With r2SCAN+rVV10 + transition-state theory with a kT/h prefactor, we obtain for an O vacancy near the Si(001)/SiO2 boundary (model no. 3) (0.9 Å into the Si from interface 1, total charge 0, reaction: Si-Si + H2O → Si-OH + H-Si) (remark: one path at one site in one model; the bonds that change differ from those named; the reactants have a lower arrangement; not checked against measurements) a log10 kf (kf in s⁻¹, ZPE-corrected) at 125 °C of 9.4 and a log10 kf (kf in s⁻¹, ZPE-corrected) at 400 °C of 11.1.
With r2SCAN + transition-state theory with a kT/h prefactor, we obtain for a near-interface Ge dangling bond backed by three O, GeO2 on Ge(001) (3.7 Å into the amorphous GeO2 from interface 2, total charge 0, reaction: Ge• + H2O → Ge-OH + H) (remark: one path at one site in one model; the released atom ends up bonded, not free; the reactants have a lower arrangement; not checked against measurements) a log10 kf (kf in s⁻¹, ZPE-corrected) at 125 °C of -5.5 and a log10 kf (kf in s⁻¹, ZPE-corrected) at 400 °C of 2.3.
Calculations on an In dangling bond with two P and one O back bonds near the interface between Al2O3 and In-terminated InP(001) (0.5 Å into the InP from interface 1, the upper cation-terminated (001) face of InP against Al2O3, total charge 0, reaction: In-H → bare In + H in a nearby bond) with HISS + transition-state theory with a kT/h prefactor (remark: one path at one site in one model; the bonds that change differ from those named; not checked against measurements) yield a log10 kf (kf in s⁻¹, ZPE-corrected) at 125 °C of -6.8, a log10 kf (kf in s⁻¹, ZPE-corrected) at 400 °C of 1.5, a log10(k_rev/s⁻¹) with zero-point energy correction at 125 °C of 5.2 and a log10(k_rev/s⁻¹) with zero-point energy correction at 400 °C of 8.6.
Calculations on a regular O atom near the interface of SiO2 on Si0.75Ge0.25(001) strained to Si (0.3 Å into the Si0.75Ge0.25 from interface 1, total charge +1, reaction: H in a bond of the channel → H on the interface's O) with HISS + transition-state theory with a kT/h prefactor (remark: one path at one site in one model; more than one step, with one saddle converged; not checked against measurements) yield a log10 kf (kf in s⁻¹, ZPE-corrected) at 125 °C of -9.7, a log10 kf (kf in s⁻¹, ZPE-corrected) at 400 °C of -0.2, a log10(k_rev/s⁻¹) with zero-point energy correction at 125 °C of -6.0 and a log10(k_rev/s⁻¹) with zero-point energy correction at 400 °C of 2.0.
Calculations on a •Si≡C_3 centre near the polar-face 4H-SiC/SiO2 interface (0.8 Å into the 4H-SiC from interface 1, the Si face, (0001), of 4H-SiC against SiO2, total charge 0, reaction: Si-F + H2O → Si-OH + HF) with r2SCAN + transition-state theory with a kT/h prefactor (remark: one path at one site in one model; not checked against measurements) yield a log10 kf (kf in s⁻¹, ZPE-corrected) at 125 °C of -19.8, a log10 kf (kf in s⁻¹, ZPE-corrected) at 400 °C of -6.2, a log10(k_rev/s⁻¹) with zero-point energy correction at 125 °C of -14.7 and a log10(k_rev/s⁻¹) with zero-point energy correction at 400 °C of -3.2.
Calculations on a regular Al-O bond near the interface of Al2O3 on GaN(0001) (1.1 Å into the amorphous Al2O3 from interface 2, the N face, (000-1), of GaN against Al2O3, total charge 0, reaction: among the atoms of Al-O + HF, a step that breaks Al-O and O-H and forms Al-O and O-H) with r2SCAN+rVV10 + transition-state theory with a kT/h prefactor (remark: one path at one site in one model; a more direct path may be much lower; more than one step, with one saddle converged; not checked against measurements) yield a log10 kf (kf in s⁻¹, ZPE-corrected) at 125 °C of -16.0, a log10 kf (kf in s⁻¹, ZPE-corrected) at 400 °C of -3.9, a log10(k_rev/s⁻¹) with zero-point energy correction at 125 °C of -11.2 and a log10(k_rev/s⁻¹) with zero-point energy correction at 400 °C of -1.1.
Calculations on trivalent Si center back-bonded to two Si atoms and one O atom near the Si(001)/Al2O3 interface (0.6 Å into the Si from interface 1, the upper (001) face of Si against Al2O3, total charge -1, reaction: Si-H + H in a bond of the channel → bare Si + H2) with HSE06 + transition-state theory with a kT/h prefactor (remark: one path at one site in one model; the bonds that change differ from those named; this method missed its lab check) yield a log10 kf (kf in s⁻¹, ZPE-corrected) at 125 °C of -0.1, a log10 kf (kf in s⁻¹, ZPE-corrected) at 400 °C of 5.5, a log10(k_rev/s⁻¹) with zero-point energy correction at 125 °C of 0.5 and a log10(k_rev/s⁻¹) with zero-point energy correction at 400 °C of 5.8.
Calculations on an O vacancy near the interface of orthorhombic Hf0.5Zr0.5O2(100) on amorphous SiO2 (5.0 Å into the amorphous SiO2 from interface 1, total charge 0, reaction: Si-Si + HF → Si-F + H-Si) with HSE06 + transition-state theory with a kT/h prefactor (remark: one path at one site in one model; may include a change elsewhere in the stack; not checked against measurements) yield a log10 kf (kf in s⁻¹, ZPE-corrected) at 125 °C of -3.4, a log10 kf (kf in s⁻¹, ZPE-corrected) at 400 °C of 3.5, a log10(k_rev/s⁻¹) with zero-point energy correction at 125 °C of -23.5 and a log10(k_rev/s⁻¹) with zero-point energy correction at 400 °C of -8.4.
Calculations on an intact N site in the near-interface region of Si4O5N2 on Si(001) (0.1 Å into the amorphous Si4O5N2 from interface 2, total charge +1, reaction: H in a bond of the channel → H on the interface's N) with HSE06 + transition-state theory with a kT/h prefactor (remark: one path at one site in one model; the reactants have a lower arrangement; not checked against measurements) yield a log10 kf (kf in s⁻¹, ZPE-corrected) at 125 °C of -3.6 and a log10 kf (kf in s⁻¹, ZPE-corrected) at 400 °C of 3.4.
Calculations on an N dangling bond (backed by three Ga) near the interface of SiO2 on the polar faces of Al0.25Ga0.75N (0.9 Å into the Al0.25Ga0.75N from interface 2, the N face, (000-1), of Al0.25Ga0.75N against SiO2, total charge 0, reaction: N-H → bare N + H on a nearby anion) with HISS + transition-state theory with a kT/h prefactor (remark: one path at one site in one model; not checked against measurements) yield a log10 kf (kf in s⁻¹, ZPE-corrected) at 125 °C of -1.7, a log10 kf (kf in s⁻¹, ZPE-corrected) at 400 °C of 4.5, a log10(k_rev/s⁻¹) with zero-point energy correction at 125 °C of 8.8 and a log10(k_rev/s⁻¹) with zero-point energy correction at 400 °C of 10.7.
With HSE06 + transition-state theory with a kT/h prefactor, we obtain for a Ga dangling bond back-bonded to three N atoms near the SiO2/GaN(1-100) interface (0.7 Å into the GaN from interface 1, total charge +1, reaction: Ga-H + H on an anion → bare Ga + H2) (remark: one path at one site in one model; the H2 is bound to the site; not checked against measurements) a log10 kf (kf in s⁻¹, ZPE-corrected) at 125 °C of 10.5 and a log10 kf (kf in s⁻¹, ZPE-corrected) at 400 °C of 11.7.
With HISS + transition-state theory with a kT/h prefactor, we obtain for a Si dangling bond (backed by three N) near the interface of Si3N4 on the polar faces of Al0.25Ga0.75N (1.0 Å into the amorphous Si3N4 from interface 2, the N face, (000-1), of Al0.25Ga0.75N against Si3N4, total charge 0, reaction: Si-H + HCl → Si-Cl + H2) (remark: one path at one site in one model; not checked against measurements) a log10 kf (kf in s⁻¹, ZPE-corrected) at 125 °C of 4.0, a log10 kf (kf in s⁻¹, ZPE-corrected) at 400 °C of 7.9, a log10(k_rev/s⁻¹) with zero-point energy correction at 125 °C of 2.7 and a log10(k_rev/s⁻¹) with zero-point energy correction at 400 °C of 7.1.